Computed values

crystal, space group, case, functional, remark, result
Co₂Pt, -, "(001)-oriented slab, ≈11 Å thick, Co → Fe substitution at the outermost Co sites", WC, -, magnetic moment 1.54 μB/atom
K4Pd2H6BrCl, Imm2, -, DFT (PBEsol), -, energy of mixing from K2PdH3Cl and K2PdH3Br in the Amm2 structure 0.883 meV/atom
tetragonal TiTaNb₂N₄, P4mm, -, DFT (r2SCAN), -, density of states within about 0.4 eV of the Fermi level 0.423 states/eV per atom
rhombohedral Ca₂Pt₃Sb, R3̄m, "Sb_Pt⁰ defect, supercell size: 24 atoms", MS2, -, density of states within about 0.4 eV of the Fermi level 0.391 states/eV per atom
monoclinic ordered AgGaSe₁.₅Te₀.₅, C2, "P_Se defect (site 1 of 2), site fraction 1/12", DFT (r2SCAN), -, lattice constant a 12.77 Å; lattice constant b 6.000 Å; lattice constant c 6.128 Å; mean distance from the doped site to its 4 nearest neighbours 2.368 Å; change in volume per atom -1.061 %
monoclinic ordered Zr₀.₅Ti₀.₅FeH, C2/m, -, r²SCAN+rVV10, -, calculated band gap 0.00 eV
tetragonal Al₂SSe₂, I4₁md, "As_S defect, site fraction 1/6", DFT-LDA, doubtful: it includes the strain energy of another functional's geometry, substitution energy 2.62 eV
tetragonal Co₂WSi₂, I4/mmm, "(100)-oriented surface, 3.5 Å slab", r²SCAN+rVV10, -, magnetic moment 0.59 μB/atom
orthorhombic MnBiSe₂Br, Pnma, "(010)-oriented surface, 8.0 Å slab", DFT (r2SCAN), not the ground state, electron affinity 3.97 eV
CsKSiH6, F-43m, -, hybrid DFT (HSE06), -, calculated smallest direct gap 3.589 eV; hole mass (harmonic mean over directions) 1.588 m_e
hexagonal LiNbTe₂, P6₃/mmc, -, DFT (PBEsol), -, lattice constant a 3.724 Å; lattice constant c 14.67 Å
cubic Rb₂ReBr₆, Fm3̄m, -, mTASK, not the ground state, magnetic moment 0.33 μB/atom
Y3ScPt4Ag4, Cm, -, DFT (PBEsol), -, volume 19.2 Å³/atom
Pd3Cu3In2, Pmmm, "Sn substituting for In, 1 in 8", PET-OMAD-S (machine-learned potential), -, substitution energy 0.01 eV
MgPtAl5, P4/mmm, "neutral Al vacancy (12-fold site), 28-atom cell, from the pure elements", DFT (r2SCAN), doubtful, formation energy 1.58 eV
hexagonal Y₃CuGa₂Al₃, P6̄2m, "(101̄0)-oriented surface, 17.9 Å slab", hybrid DFT (HSE06), -, calculated band gap 0.00 eV
monoclinic PtPdSi₂, P2₁/m, "Al_Si defect (site 1 of 2), with 12.5% aluminum and -2% equibiaxial strain parallel to (100) in the ordered crystal's frame", optB88-vdW, -, density of states within about 0.4 eV of the Fermi level 0.216 states/eV per atom
tetragonal Ti₃NbRu₄, P4/mmm, -, DFT (PBEsol), without LO-TO splitting, highest zone-center phonon 358 cm-1
monoclinic Cs₂PbBr₄, C2/m, "(100)-oriented surface, 12.5 Å slab", HISS+SOC, -, ionization potential 6.21 eV
Mn₂Bi₃, -, "(0001)-oriented slab, ≈9 Å thick, Mn → Ti substitution at the outermost Mn sites", DFT (r2SCAN), doubtful, work function 3.51 eV
rhombohedral AgCuF₆, R3̄, "(112̄0)-oriented surface, 7.9 Å slab", hybrid DFT (HSE06), -, electron affinity 8.89 eV
In3P2As, C2, "(100) surface, 12.6 Å film", PBEsol+D3, doubtful: it includes the strain energy of another functional's geometry, surface energy 0.83 J/m2
monoclinic Si₅CGe₄, Cm, "Al_Si defect (site 4 of 5), site fraction 1/20", DFT (r2SCAN), -, density of states within about 0.4 eV of the Fermi level 0.108 states/eV per atom
trigonal ordered ZrPtS₀.₅Se₃.₅, P3m1, "Sb_Se defect (site 3 of 7), site fraction 1/21", r²SCAN+D3(BJ), -, density of states within about 0.4 eV of the Fermi level 0.205 states/eV per atom